Task: estimate the optB88-vdW result for Ag2B2S3Se [C2] (C2 ordering, 54% unlike pairs) (remark: doubtful: it includes the strain energy of another functional's geometry).
Answer: total energy with respect to the C2 configuration with 46% unlike-atom pairs -0.104 meV atom⁻¹